| Formula | Method | Remark | Result |
|---|---|---|---|
| F4̄3m InP(100) on a P4̄m2 AlGaAs₂(001) [zincblende (100)] substrate, coincidence cell 4 | r2SCAN+rVV10 with dielectric-dependent hybrid r2SCAN band edges | not checked against measurements | valence offset (film less substrate) -0.20 eV; conduction offset (film less substrate) -0.52 eV |
| 6H-SiC(0001̄) with a Ti₅Sn₃ overlayer | r²SCAN | - | interface energy 1.24 J/m² |
| R3m MoS₂(0001) on a P4̄m2 AlGaAs₂(112) [zincblende (110)] substrate | r2SCAN+rVV10 with HSE06 band edges | - | valence offset (film less substrate) -0.22 eV; conduction offset (film less substrate) -0.56 eV |
| film of I4₁/amd HfSiO₄(110) on Pnma Mg₂SiO₄(100) | r2SCAN+rVV10 | - | work of separation 0.67 J/m²; shortest distance across 1.98 Å; interface dipole 0.05 eV |
| amorphous Dy0.8Ta0.2O1.7 on GaN | r2SCAN with hybrid band edges | a learned potential made the glass; this method failed a lab check: barrier for electrons; 4f levels left out | electron barrier 1.621 eV |
| P6/mmm AlB2(0001) on F-43m InSb(110) | r2SCAN+rVV10 with HSE06 band edges | this method failed a lab check: a barrier's change between two metals on one substrate | electron barrier -0.25 eV; hole barrier 0.34 eV |
| HfS2 on MoSTe | HSE06 with r2SCAN's spin-orbit shift | unreliable, as it has next to no gap | calculated lower sheet's gap 1.490 eV; calculated upper sheet's gap 2.007 eV |
| film of P6₃/mmc InSe(0001) on C2/c CaAl₄O₇(100) | r2SCAN+rVV10 | - | work of separation 0.31 J/m²; shortest distance across 2.91 Å; interface dipole 0.10 eV |